First-principles data

r²SCAN run on tetragonal F5 Fr2 Zn1 (P4/mmm, no. 123), uniaxial strain ∥ [110]: +1% finished: lattice constant a = 6.611 Å, lattice constant c = 4.171 Å, density = 5.524 g/cm³, mean distance to the nearest neighbour = 2.234 Å, shortest distance from Fr to its first shell of neighbours = 3.155 Å, longest distance from Fr to its first shell of neighbours = 3.305 Å